| Crystal | Space group | Method | Remark | Energy of mixing from Cu3BiS4 and Li3BiS4 in the I-42m structure [meV/atom] |
|---|---|---|---|---|
| tetragonal LiCu₂BiS₄ | I-42m | LDA | doubtful: it includes the strain energy of another functional's geometry | 7.340 |